{"compound": "tetragonal NbGeSb", "space_group": "P4/nmm", "method": "r2SCAN meta-GGA", "volume [Å³ per atom]": 19}